DFT results

With DD-r2SCAN, we obtain for an As dopant on an In site ($\mathrm{As_{In}}$) in zincblende InP (F-43m) (global-minimum configuration found for each charge state) an isotropic principal value of the elastic dipole (positive if it expands the crystal) (charge +1, Fermi level at the valence band top) of -1.2 eV. With LAK ΔSCF on r2SCAN geometries, we obtain for a Zn atom (neighbours O at 1.87, 1.97, 2.03 and 2.05 Å; nearest metal Zn at 2.76 Å) in a-InGaZnO (In:Ga:Zn = 4:2:3) (quenched, defect-free, sample ID 2) (remark: not checked against measurements; a learned potential made the glass) a core-level Zn 2p binding-energy shift (relative to its element's mean in the defect-free film) of 0.09 eV. With r2SCAN+rVV10, we obtain for a neutral Te atom on Si's site in Cl-covered Si(001)-2×1 (2.36 nm² cell) (remark: this method missed its lab check; includes a rearrangement of the surface) a segregation energy from the ninth atomic layer to the top atomic layer (negative if favourable) of -1.36 eV and a segregation energy from the ninth atomic layer to the third atomic layer (under a dimer row) (negative if favourable) of -0.18 eV. With ωB97M-V//ωB97X-D3(BJ), we obtain for the gas-phase dissociative ionization e⁻ + SiH3OO → SiH3O⁺ (rearranged) + O + 2 e⁻ (parent molecule: silylperoxyl radical) (remark: not checked against measurements) a thermochemical threshold energy at 0 K of 8.83 eV. Calculations on one Ga atom on free-standing monolayer graphene with three missing atoms forming a trivacancy with rev-vdW-DF2 on r2SCAN+rVV10 geometries (remark: not checked against measurements; the path didn't fully converge; a trap on the path costs more to leave; leaving the opening costs more) yield a barrier to pass through the sheet from where it lands of 0.28 eV. Calculations on an O atom (bonded to 1 In, 1 Ga and 1 Zn at 1.84 to 2.05 Å) in amorphous form of InGaZnO$_{4}$ (quenched, defect-free, sample ID 3) with r2SCAN with semicore states (remark: such values missed their lab check; a learned potential made the glass) yield a quadrupole coupling C_Q of ¹⁷O of 5.25 MHz. Calculations on the dissociative (e,2e) reaction of gas-phase MoO(NH$_{2}$)$_{2}$ leading to neutral Mo(NH$_{2}$)$_{2}$ and the O⁺ ion with r2SCAN-D4//ωB97X-D3(BJ) (remark: not checked against measurements; a ground state's spin is unsure) yield a thermochemical threshold energy at 0 K of 20.25 eV. Calculations on the bound O–vacancy pair, with the vacancy on the Al site, in NiAl (Pm-3m) with PBEsol on rescaled r2SCAN geometries (remark: not checked against measurements; the lone vacancy reconstructs, with one Ni atom moved from its own site to a site of Al) yield a log10 of the vacancies per host atom needed to trap half of the O (100 °C) of -20.1, a log10 of the vacancies per host atom needed to trap half of the O (400 °C) of -10.9 and a log10 of the vacancies per host atom needed to trap half of the O (800 °C) of -6.6. With rev-vdW-DF2, we obtain for BH decomposition (BH* → B* + H*) over F-modified Mo(110) with 10.7 F adatoms per nm² (supercell area of 1.12 nm²) (remark: this method missed its lab check on clean surfaces' barriers; the layer rearranges into a higher form than its reference, and a lower one may exist; the layer has a lower arrangement that the search missed; the barrier may be too high, as the path starts above the reactants' lowest state) an activation barrier from the adsorbed reactant of 0.67 eV. Calculations on the (111)/(010) interphase boundary between fcc copper and MnP-structure NiSi (written bottom/top, 16:3 surface unit cells matched, mismatch strain up to 2.4%, each crystal twisted by 9° from the previous one (close-packed rows)) with PBEsol (remark: the same calculation in r2SCAN missed its lab check; an idealized interface) yield a work of adhesion (between the lower Cu and the upper NiSi) of 2.91 J/m². With ωB97X-D3(BJ), we obtain for RuOF$_{4}$ + H$_{2}$O → Ru(OH)$_{2}$F$_{4}$ (addition, gas phase) (remark: spin-contaminated) a Hirshfeld charge on the Ru in the product of 0.90 e. With HSE06 on r2SCAN geometries, we obtain for an H atom (neighbours Ga at 1.58 Å (which has 3 O), In at 2.10 Å (5 O); nearest O at 2.61 and 2.84 Å) at an O vacancy holding one H (charge 0; as H on metal; the missing O was bonded to 1 In and 2 Ga; nearest metals Ga at 1.8 Å, Ga at 2.0 Å, In at 2.1 Å, Ga at 3.6 Å and Ga at 3.6 Å) in amorphous In-Ga oxide (In:Ga = 1:5) (remark: not checked against measurements; a learned potential made the glass; it may ionize in a larger cell; this form is never the stable one in HSE06) an isotropic ¹H hyperfine coupling of 64.5 MHz, a principal ¹H hyperfine value (smallest in size) of 57.9 MHz, a principal ¹H hyperfine value (middle in size) of 59.9 MHz and a principal ¹H hyperfine value (largest in size) of 75.8 MHz.